Calculated properties

[Ti(C2O4)2(H2O)3] = [Ti(C2O4)2(OH)(H2O)]⁻ + H2O + H⁺ in water (ligand, in any protonation state: oxalate) was studied in ωB97M-V/SMD//B3LYP-D4 with no outer waters and a literature proton hydration energy (remark: this method missed its lab check; the method's mean absolute error on like measurements is 4.1 log units), where its pKa value at 25 °C equals -11.7 and its standard molar Gibbs energy of reaction at 25 °C equals -67.0 kJ/mol.
H⁺ release from aqueous [Ca(C2H7O7P2)(H2O)5]⁺ to form dissolved [Ca(C2H6O7P2)(H2O)5] (ligand, in any protonation state: 1-hydroxyethane-1,1-diphosphonate) was studied in r2SCAN-D4/SMD//B3LYP-D4 with 12 explicit outer waters (remark: the same calculation in ωB97M-V/SMD missed its lab check; the method's mean absolute error on like measurements is 2.6 log units), where its pKa value at 25 °C equals 0.4.
Within r2SCAN-D4/SMD//B3LYP-D4 with 12 explicit outer waters, the loss of H⁺ and H2O from [Pb(C4H5O6)(H2O)3]⁺ to give [Pb(C4H4O6)(H2O)2] in water (ligand, in any protonation state: L-tartrate) (remark: the same calculation in ωB97M-V/SMD missed its lab check; the method's mean absolute error on like measurements is 2.6 log units) is found to have a pKa value at 25 °C of -2.6.
Within r2SCAN-D4/SMD//B3LYP-D4 with no outer waters and a literature proton hydration energy, the loss of H⁺ and H2O from [Pd(C3H3O4)(H2O)3]⁺ to give [Pd(C3H2O4)(H2O)2] in water (ligand, in any protonation state: malonate) (remark: the same calculation in ωB97M-V/SMD missed its lab check; the method's mean absolute error on like measurements is 4.0 log units) is found to have a pKa value at 25 °C of -4.0.
aqueous-phase dissociation according to [Ca(C4H5O6)(H2O)7]⁺ ⇄ H⁺ + [Ca(C4H4O6)(H2O)5] + 2 H2O (ligand, in any protonation state: L-tartrate) was studied in ωB97M-V/C-PCM//B3LYP-D4 with no outer waters and a literature proton hydration energy (remark: the same calculation in ωB97M-V/SMD missed its lab check), where its pKa value at 25 °C equals 0.2.
Within ωB97M-V/SMD//B3LYP-D4 with no outer waters and a literature proton hydration energy, the reaction [Y(C2H5O7P2)(H2O)6] ⇌ [Y(C2H4O7P2)(H2O)4]⁻ + 2 H2O + H⁺ in aqueous solution (ligand, in any protonation state: 1-hydroxyethane-1,1-diphosphonate) (remark: this method missed its lab check; the method's mean absolute error on like measurements is 4.1 log units) is found to have a pKa value at 25 °C of 5.6 and a standard molar Gibbs energy of reaction at 25 °C of 31.9 kJ/mol.
Within ωB97M-V/C-PCM//B3LYP-D4 with no outer waters and a literature proton hydration energy, the loss of H⁺ from the neutral complex [Ag(CH2N5)(H2O)] to give [Ag(CH2N5)(OH)]⁻ in water (ligand, in any protonation state: 5-aminotetrazolate) (remark: the same calculation in ωB97M-V/SMD missed its lab check) is found to have a pKa value at 25 °C of 9.7.
the aqueous equilibrium [Cd(HSO4)(H2O)5]⁺ ⇌ [Cd(SO4)(H2O)5] + H⁺ (ligand, in any protonation state: sulfate) was studied in r2SCAN-D4/SMD//B3LYP-D4 with 12 explicit outer waters (remark: the same calculation in ωB97M-V/SMD missed its lab check; the method's mean absolute error on like measurements is 2.6 log units), where its pKa value at 25 °C equals -2.8.